{"compound": "grossite CaAl4O7", "experiment": "formation enthalpy -950.7 kcal/mol, or -3.436 eV/atom (298 K)", "method": "PBEsol", "formation energy per atom [eV/atom]": -3.08}
{"compound": "Ba2ZnF6", "space_group": "P-3m1", "system": "-0.75% uniaxial strain along [0001]", "method": "PBEsol", "ε(0)": 16.2}
{"compound": "Bi4S3OCl4", "space_group": "P3m1", "method": "r2SCAN+rVV10", "directional harmonic mean hole mass ⟨1/m_h*⟩⁻¹ [m_e]": 0.781, "G_Hill [GPa]": 11.05, "VRH-averaged elastic modulus E [GPa]": 28.75, "C11 [GPa]": 66.52, "C12 [GPa]": 27.86}
{"compound": "ZrTiSi", "space_group": "P-62m", "method": "BLYP", "formation energy per atom [eV/atom]": -0.65}
{"compound": "Al7N2P4As", "space_group": "R3m", "method": "HSE06", "computed lowest direct band-gap energy E_dir [eV]": 0.451}
{"compound": "Ba2NiLi", "space_group": "R3m", "method": "TPSS", "computed band gap [eV]": 0.00}
{"compound": "BaMg2N2", "space_group": "P-3m1", "method": "HISS+SOC", "computed band gap [eV]": 2.38}
{"compound": "Au2AgIn", "space_group": "I-4m2", "method": "SevenNet-0 (machine-learned potential)", "C44 [GPa]": 1.88, "Hill-averaged Poisson ratio": 0.479, "polycrystalline longitudinal sound velocity [km s⁻¹]": 2.824, "aggregate shear-wave velocity V_S [km s⁻¹]": 0.570, "Debye temperature Θ_D from the average sound velocity [K]": 72.67}
{"compound": "ZnZrPbO5", "space_group": "P-1", "method": "r2SCAN", "ε(0)": 29.9}
{"compound": "VRuIrGa", "space_group": "F-43m", "system": "3 GPa", "method": "r2SCAN", "computed band gap [eV]": 0.00}
{"compound": "Föppl-structure LiO", "system": "ε_[11-20] = -1%, uniaxial", "method": "r2SCAN", "remark": "doubtful", "κ_L,c(300 K) [W/m-K]": 6.236}
{"compound": "ZrCdIn2", "space_group": "P4/mmm", "method": "PBEsol", "bulk elastic modulus [GPa]": 91}
{"compound": "Rb2GaF5", "space_group": "P4/mmm", "method": "r2SCAN+SOC", "conduction-band effective mass [m_e]": 0.57}
{"compound": "Hf2TiGeC4", "space_group": "P3m1", "method": "PBEsol", "volume [Å³ per atom]": 14.0}
{"compound": "Ca2AuIn3", "space_group": "Cm", "method": "HSE06", "remark": "doubtful: it includes the strain energy of another functional's geometry", "formation energy per atom [eV/atom]": -0.57}
{"compound": "Ca2HfTaN4", "space_group": "P2/m", "method": "PBEsol", "volume [Å³ per atom]": 12.2}